Simulation summary

According to HISS+SOC, a free-standing 2D crystal of SnZrBr₆ (C2/m) (layer number N = 1) has a VBM depth below vacuum of 7.08 eV.

At the r²SCAN+D4 level, a (110) slab of CaMgF₄ (C2/c) (thickness t = 9.6 Å) shows a VBM depth below vacuum of 7.60 eV.

According to r²SCAN+D3(BJ), a free-standing 2D crystal of ordered ZrS₁.₇₅Se₀.₂₅ (Cm) (layer number N = 1) has a VBM depth below vacuum of 6.64 eV.

According to r²SCAN+D3(BJ), a free-standing 2D crystal of ordered HfS₀.₂₅Se₁.₅Te₀.₂₅ (Cm) (layer number N = 1) has a VBM depth below vacuum of 5.44 eV.

According to PBEsol, a (112̄0) slab of Ga₃BN₃P (P3m1) (thickness t = 6.4 Å) has a VBM depth below vacuum of 5.29 eV.

At the LDA level, a sheet of SbSeCl (P63mc) (3 layers) (remark: doubtful) shows a VBM depth below vacuum of 6.64 eV.

According to r2SCAN, a (001) slab of Pb₂SnS₃ (Immm) (thickness t = 12.4 Å) has a VBM depth below vacuum of 4.03 eV.

According to PBEsol, the (11-20) surface of beta-SrCN2 (R-3m) (5.9 Å film) has a VBM depth below vacuum of 3.66 eV.